Relaxed structures from a DFT study of Bi on S's site in Ge4SeS3 (P-1)

They can include metastable forms and reference structures, such as a clean host or a free molecule. Learned potentials proposed many of the starting structures, and made any amorphous part.

A periodic cell (BiGe32S23Se8, net moment 1 μB), relaxed in DD-RSH-CAM:
64
Lattice="2.3529 -11.3034 -0.0003 -11.5463 -0.0593 -0.0006 -3.515 2.8268 -10.6645" pbc="T T T"
Ge -1.068 -7.386 -9.458
Ge -6.842 -7.415 -9.447
Ge -10.297 -4.643 -9.387
Ge -4.523 -4.617 -9.393
Ge -8.041 -1.79 -9.448
Ge -2.264 -1.752 -9.439
Ge -11.463 1.006 -9.39
Ge -5.672 1.007 -9.394
S -9.199 -7.876 -9.081
S -3.417 -7.873 -9.07
S -12.686 -5.029 -9.104
S -6.905 -5.015 -9.084
S -10.41 -2.226 -9.086
S -4.637 -2.198 -9.099
S -13.86 0.608 -9.128
S -8.075 0.624 -9.109
Se -6.323 -7.813 -6.97
Se -0.563 -7.77 -6.961
S -9.754 -5.053 -7.026
S -3.976 -5.019 -7.044
S -10.94 0.609 -7.04
S -5.146 0.617 -7.04
Se -7.536 -2.153 -6.949
Se -1.778 -2.104 -6.941
Ge -2.773 0.988 -6.751
Ge -9.598 -7.442 -6.703
Ge -3.813 -7.406 -6.709
Ge -7.39 -4.678 -6.71
Ge -1.606 -4.641 -6.719
Ge -10.807 -1.782 -6.716
Ge -5.015 -1.779 -6.72
Ge -8.562 0.956 -6.742
Ge -4.459 -9.609 -4.07
Ge -7.688 -6.796 -3.956
Ge -1.907 -6.459 -3.992
Ge -5.32 -3.856 -3.954
Ge -8.869 -1.172 -3.952
Ge -11.063 -3.889 -3.949
Ge -3.135 -1.069 -3.87
Ge -9.983 -9.513 -3.848
Bi -1.721 -9.203 -3.831
Se -5.157 -6.4 -3.76
Se -10.923 -6.372 -3.714
Se -6.396 -0.783 -3.731
Se -12.182 -0.722 -3.718
S -7.58 -9.183 -3.633
S -8.715 -3.539 -3.63
S -2.975 -3.467 -3.608
S -4.626 -9.195 -1.667
S -8.06 -6.349 -1.586
S -2.305 -6.283 -1.609
S -5.797 -3.537 -1.581
S -0.04 -3.471 -1.586
S -9.27 -0.699 -1.589
S 1.216 -9.14 -1.472
S -3.463 -0.725 -1.489
Ge -6.996 -9.588 -1.29
Ge -4.666 -6.774 -1.282
Ge -8.175 -3.932 -1.277
Ge -2.436 -3.882 -1.258
Ge -10.424 -6.758 -1.209
Ge -11.63 -1.137 -1.226
Ge -5.86 -1.119 -1.218
Ge -1.117 -9.632 -1.107

A periodic cell (BiGe32S23Se8, charge -1), relaxed in DD-RSH-CAM:
64
Lattice="2.3529 -11.3034 -0.0003 -11.5463 -0.0593 -0.0006 -3.515 2.8268 -10.6645" pbc="T T T"
Ge -1.097 -7.384 -9.505
Ge -6.831 -7.458 -9.447
Ge -10.304 -4.635 -9.405
Ge -4.494 -4.63 -9.411
Ge -8.029 -1.793 -9.43
Ge -2.273 -1.717 -9.443
Ge -11.497 0.999 -9.394
Ge -5.674 1.012 -9.404
S -9.207 -7.887 -9.094
S -3.442 -7.874 -9.066
S -12.688 -5.016 -9.124
S -6.876 -5.042 -9.1
S -10.401 -2.223 -9.088
S -4.639 -2.192 -9.09
S -13.868 0.621 -9.103
S -8.07 0.61 -9.087
S -9.738 -5.043 -7.051
Se -0.579 -7.71 -7.019
S -3.962 -5.03 -7.038
S -10.926 0.601 -7.044
S -5.17 0.617 -7.045
Se -6.323 -7.819 -6.944
Se -7.526 -2.167 -6.936
Se -1.776 -2.102 -6.949
Ge -9.618 -7.438 -6.734
Ge -3.802 -7.421 -6.699
Ge -7.374 -4.693 -6.733
Ge -1.596 -4.638 -6.721
Ge -10.812 -1.782 -6.715
Ge -5.001 -1.769 -6.724
Ge -8.553 0.951 -6.71
Ge -2.828 1.064 -6.638
Ge -4.424 -9.579 -3.982
Ge -7.655 -6.816 -3.97
Ge -1.892 -6.499 -3.994
Ge -9.971 -9.498 -3.885
Bi -1.69 -9.238 -3.935
Ge -11.068 -3.892 -3.943
Ge -5.304 -3.872 -3.944
Ge -8.879 -1.156 -3.925
Ge -3.153 -1.08 -3.857
Se -10.908 -6.373 -3.73
Se -5.128 -6.414 -3.741
Se -6.415 -0.778 -3.712
Se -12.197 -0.719 -3.728
S -7.551 -9.197 -3.641
S -8.722 -3.53 -3.62
S -2.967 -3.481 -3.591
S -4.653 -9.194 -1.586
S -8.04 -6.355 -1.597
S -2.277 -6.297 -1.602
S -5.794 -3.547 -1.577
S -0.043 -3.468 -1.583
S -9.289 -0.688 -1.572
S 1.203 -9.146 -1.504
S -3.484 -0.713 -1.484
Ge -7.033 -9.558 -1.287
Ge -4.644 -6.776 -1.252
Ge -8.171 -3.943 -1.276
Ge -1.193 -9.572 -1.204
Ge -10.408 -6.782 -1.223
Ge -2.426 -3.898 -1.247
Ge -11.652 -1.125 -1.234
Ge -5.857 -1.127 -1.212
